compound; space group; case; method; remark; result; lab value
HfTa2Nb2C5; R-3m; v_Hf (q = 0), 40-site supercell, all Δμ = 0 relative to the elemental phases; OFR2; doubtful: it includes the strain energy of another functional's geometry; formation energy E_f 6.6 eV; -
NiCu2Al2; Cm; (010) surface, 5.3 Å film; MACE-MPA-0 (machine-learned potential); -; surface energy per unit area 1.6 J m⁻²; -
BaN6; P21/m; -; DFT (LDA); doubtful: it includes the strain energy of another functional's geometry; ΔE_f -0.5 eV/atom; formation enthalpy = -22 kJ/mol
KCO2H; Cmcm; (100) surface, 5.8 Å film; DFT (LDA); -; conduction band minimum below the vacuum level 2.7 eV; -
Ba2LaCu5S6; C2/m; Xe_i (q = 0), supercell size: 42 atoms; DFT-PBEsol; -; "computed maximum gap around the Fermi energy 0.686 eV; computed E_LUMO − E_HOMO 0.686 eV"; -
CaTeO4; Pbcn; -; DFT-HSE06; -; "computed maximum gap around the Fermi energy 4.485 eV; computed E_LUMO − E_HOMO 4.485 eV"; -
ScZnIn2; Cmcm; (001) surface plane, d_slab = 9.9 Å; r²SCAN+rVV10; -; surface energy per unit area 1.0 J m⁻²; -
CrCuAl; P4/nmm; (101) surface plane, d_slab = 8.3 Å; HSE12s; doubtful: it includes the strain energy of another functional's geometry; surface energy per unit area 2.3 J m⁻²; -
HfCo2Ga5; I4/mmm; -; DFT-PBEsol; -; bulk modulus B_0 137 GPa; -
La6As3BiSb2; C2/m; -; SevenNet-l3i5 (machine-learned potential); -; "VRH shear modulus G 27.35 GPa; modulus of elasticity (Hill average) 70.28 GPa; highest Γ-point phonon frequency of the simulation cell 139.6 cm⁻¹; ΔH_mix relative to La2AsBi (P4/mmm) and La2AsSb (P4/mmm) -0.711 meV per atom; Poisson's ratio (Voigt–Reuss–Hill average) 0.285; longitudinal wave speed c_L in a polycrystal 3.774 km s⁻¹"; -
PbCdSnSe3; C2; -; LAK; -; "energy at which optical absorption first reaches 10 per micrometre 1.571 eV; reflectance at 589 nm 46.54 %; optical constant n at 589 nm 4.899; extinction coefficient at 589 nm 1.362; optical constant n at 193 nm 1.202; extinction coefficient at 193 nm 1.636"; -
InAlSe3; R3m; -; HSE06+D3(BJ); doubtful: it includes the strain energy of another functional's geometry; ΔE_f -0.7 eV/atom; -
TiVC; I41md; -; PET-OMat-S (machine-learned potential); -; "VRH shear modulus G 78.08 GPa; modulus of elasticity (Hill average) 201.4 GPa; single-crystal elastic constant C11 298.4 GPa; single-crystal elastic constant C12 85.04 GPa; single-crystal elastic constant C13 136.8 GPa; single-crystal elastic constant C33 165.0 GPa"; -
UPtGe; Imm2; -; DFT-HSE06; -; "density of states N(E) averaged over approximately E_F ± 0.2 eV 0.400 states/eV per atom; spin polarization near E_F 3.27 %; maximum site-projected spin moment 2.012 Bohr magnetons"; -
defect wurtzite HC2N3; -; N_i (q = 0), supercell size: 48 atoms; DFT-HSE06; doubtful; maximum site-projected spin moment 0.277 Bohr magnetons; -
Ba3SrNb2O9; P-3m1; Lu substituting for Nb, 1 in 4; HISS; doubtful; computed maximum gap around the Fermi energy 1.839 eV; -
Pt4NiCuAl9; P1; v_Al (q = 0) (site 5 of 9), 45-site supercell, all Δμ = 0 relative to the elemental phases; r²SCAN+SOC; doubtful: it includes the strain energy of another functional's geometry; formation energy E_f 2.7 eV; -
KLiMgO2; C2/m; -; DFT-PBEsol; -; bulk modulus B_0 59 GPa; -
Ca2HgBr6; C2/m; sheet, 3 layers; HSE12s+SOC; -; CBM effective mass 0.48 m₀; -
Au9AgIn2; P4/mmm; neutral Ag-on-Au antisite (site 3 of 4), 24-atom cell, from the pure elements; DFT-HSE06; doubtful: it includes the strain energy of another functional's geometry; formation energy E_f 0.0 eV; -
IrF4; Fdd2; (010) surface plane, d_slab = 14.3 Å; DFT-HSE06; -; conduction band minimum below the vacuum level 6.7 eV; -
YAgSe2; P212121; (001) surface plane, d_slab = 20.4 Å; HSE03; -; conduction band minimum below the vacuum level 4.3 eV; -
CdZn7S8; Pm; P substituting for S (site 6 of 8), 1 in 16; DFT-r2SCAN; -; substitution energy E_sub 2.5 eV; -
HfNb2N3; P-6m2; C substituting for N (site 1 of 3), 1 in 24; r²SCAN+D3(BJ)-ATM; -; substitution energy E_sub 1.5 eV; -